DFT results

crystal; system; method; result
corundum (Al2O3); complex formed by zirconium at the aluminum position and zirconium at the aluminum position, charge +1, spin 1/2, about D3 symmetry; r²SCAN on HSE06 geometries; "net spin on all the Al atoms 0.02 electrons; net spin on all the O atoms 0.29 electrons; net spin on all the Zr atoms 0.70 electrons"
AlN; sulfur at the nitrogen position, charge state 0, total spin 1/2, point group approx. Cs; HSE; "net spin on all the Al atoms 0.64 electrons; net spin on all the N atoms 0.36 electrons; net spin on all the S atoms 0.00 electrons"